First-principles data

r2SCAN meta-GGA gives orthorhombic SrAg2InGa (Imm2) a temperature coefficient of resistivity at 300 K of 0.34 % per K, a ρ(77 K) of 4.2 μΩ cm, a 8 nm wire resistivity at 300 K along the best of three axes of 31 μΩ cm, a current-weighted MFP at 300 K of 8.8 nm, a Drude relaxation time at 300 K of 9.3 fs and a κel at 300 K from the Wiedemann–Franz relation of 38 W/mK.